| Formula | Space group | Theory | Result |
|---|---|---|---|
| tetragonal Cs$_2$BiF$_5$ | I4mm | DFT (r2SCAN) | density 4.87 g/cm³; cohesive energy 3.75 eV/atom |
| orthorhombic Cs$_2$VSb$_2$ | Ibam | hybrid DFT (HSE06) | theoretical least direct gap 1.10 eV |
| tetragonal Na$_6$HfO$_5$ | I4mm | hybrid DFT (HSE06) | volume 13.2 Å³ per atom |
| tetragonal TlAuSe$_2$ | P4/mbm | DFT (r2SCAN) | volume 27.8 Å³ per atom |